{"compound": "CaNiGa6", "space_group": "P4/mmm", "method": "LDA", "remark": "doubtful: the average over energy may be far from the value at the Fermi level itself, and can even change the other way", "average DOS within approximately ±0.4 eV of the Fermi level [states/eV per atom]": 0.279}
{"compound": "Ba3NiO5", "space_group": "I4/mcm", "system": "S-on-O substitution (next to 6 Ba), substituted fraction x = 1/20", "method": "r2SCAN+rVV10", "average DOS within approximately ±0.4 eV of the Fermi level [states/eV per atom]": 0.463, "spin polarisation near the Fermi level [%]": -53.87, "total spin moment ms of the cell [Bohr magnetons]": 15.98, "maximum spin magnetic moment on a single atom [Bohr magnetons]": 1.992}
{"compound": "As2Ga3In3N4", "space_group": "Cm", "system": "neutral In-on-Ga antisite (next to 4 N), simulation box of 36 atoms", "method": "r²SCAN", "average DOS within approximately ±0.4 eV of the Fermi level [states/eV per atom]": 0.065}
{"compound": "Ir8Y3Zr", "space_group": "Cm", "system": "neutral Ir vacancy defect (site 2 of 4), simulation box of 36 atoms", "method": "HSE", "remark": "doubtful: the average over energy may be far from the value at the Fermi level itself, and can even change the other way", "average DOS within approximately ±0.4 eV of the Fermi level [states/eV per atom]": 0.545}
{"compound": "SrZn5", "space_group": "P6/mmm", "system": "In-on-Zn substitution (6-fold site), substituted fraction x = 1/30", "method": "r2SCAN+SOC", "average DOS within approximately ±0.4 eV of the Fermi level [states/eV per atom]": 0.348}
{"compound": "SbSc2Se", "space_group": "P-6m2", "method": "r²SCAN", "average DOS within approximately ±0.4 eV of the Fermi level [states/eV per atom]": 0.477}
{"compound": "C2Co6GaMg", "space_group": "Fm-3m", "system": "neutral Mg vacancy defect, simulation box of 40 atoms", "method": "v2-sregTM", "average DOS within approximately ±0.4 eV of the Fermi level [states/eV per atom]": 0.681, "spin polarisation near the Fermi level [%]": -1.86, "total spin moment ms of the cell [Bohr magnetons]": 14.59, "maximum spin magnetic moment on a single atom [Bohr magnetons]": 0.748}
{"compound": "GaN2SiV4", "space_group": "P-6m2", "method": "rSCAN", "average DOS within approximately ±0.4 eV of the Fermi level [states/eV per atom]": 0.733}
{"compound": "CMg2Rh6", "space_group": "Fm-3m", "system": "P-on-C substitution, substituted fraction x = 1/4", "method": "HSE", "average DOS within approximately ±0.4 eV of the Fermi level [states/eV per atom]": 0.555}
{"compound": "As2BaPt2", "space_group": "I4/mmm", "system": "neutral Pt-on-As antisite (6-fold site), simulation box of 30 atoms", "method": "HSE", "average DOS within approximately ±0.4 eV of the Fermi level [states/eV per atom]": 0.267}
{"compound": "Ba2MgZn3Si4", "space_group": "P-4m2", "method": "LDA", "average DOS within approximately ±0.4 eV of the Fermi level [states/eV per atom]": 0.253}
{"compound": "Cu3Sn2Bi", "space_group": "P63/mmc", "system": "In substituting for Sn, 1 in 12", "method": "r²SCAN", "average DOS within approximately ±0.4 eV of the Fermi level [states/eV per atom]": 0.371}
{"compound": "beta-AuTi3", "space_group": "Pm-3n", "system": "Ni-on-Au substitution, 12.5% Ni doping", "method": "WC", "average DOS within approximately ±0.4 eV of the Fermi level [states/eV per atom]": 1.164}
{"compound": "Mo2Te8VW", "space_group": "Pmm2", "system": "neutral Te vacancy defect (site 3 of 4), simulation box of 24 atoms", "method": "r2SCAN+rVV10", "remark": "doubtful: the cell, or its vacuum, may be too small for this result", "average DOS within approximately ±0.4 eV of the Fermi level [states/eV per atom]": 0.290, "spin polarisation near the Fermi level [%]": 6.78, "total spin moment ms of the cell [Bohr magnetons]": 1.478, "maximum spin magnetic moment on a single atom [Bohr magnetons]": 1.783}
{"compound": "A15 AlNb3", "system": "W-on-Al substitution, substituted fraction x = 1/8", "method": "GGA-PBEsol", "average DOS within approximately ±0.4 eV of the Fermi level [states/eV per atom]": 1.129}
{"compound": "TiAl3-type Pd3Ta", "system": "Rh-on-Ta substitution, substituted fraction x = 1/9", "method": "HSE", "average DOS within approximately ±0.4 eV of the Fermi level [states/eV per atom]": 0.328}
{"compound": "LaPtNi3Pd", "space_group": "Imma", "method": "r2SCAN+rVV10", "average DOS within approximately ±0.4 eV of the Fermi level [states/eV per atom]": 0.961}
{"compound": "Au2BaGeSn", "space_group": "P4/nmm", "system": "neutral Ba vacancy defect, simulation box of 30 atoms", "method": "HSE", "average DOS within approximately ±0.4 eV of the Fermi level [states/eV per atom]": 0.400}
{"compound": "D019 Fe3Ge", "space_group": "P63/mmc", "system": "Ru substituting for Fe, 1 in 18", "method": "GGA-PBEsol", "average DOS within approximately ±0.4 eV of the Fermi level [states/eV per atom]": 0.878, "spin polarisation near the Fermi level [%]": -22.02, "total spin moment ms of the cell [Bohr magnetons]": 35.8, "maximum spin magnetic moment on a single atom [Bohr magnetons]": 2.203}
{"compound": "CoTa2", "space_group": "I4/mcm", "method": "SOGGA", "average DOS within approximately ±0.4 eV of the Fermi level [states/eV per atom]": 0.927}
{"compound": "Co8GeTa15", "space_group": "Imm2", "method": "HSE", "remark": "doubtful: the average over energy may be far from the value at the Fermi level itself, and can even change the other way", "average DOS within approximately ±0.4 eV of the Fermi level [states/eV per atom]": 0.632}
{"compound": "Al4Co3Rh", "space_group": "P4/mmm", "system": "neutral H interstitial defect, simulation box of 32 atoms", "method": "vdW-DF-cx", "remark": "doubtful", "average DOS within approximately ±0.4 eV of the Fermi level [states/eV per atom]": 0.462, "total spin moment ms of the cell [Bohr magnetons]": 0.025}
{"compound": "AuLa2Mg4Pd", "space_group": "Amm2", "method": "r²SCAN", "average DOS within approximately ±0.4 eV of the Fermi level [states/eV per atom]": 0.574}
{"compound": "Au2BaMg5", "space_group": "Immm", "system": "In-on-Mg substitution (2-fold site), substituted fraction x = 1/20", "method": "r²SCAN", "average DOS within approximately ±0.4 eV of the Fermi level [states/eV per atom]": 0.516}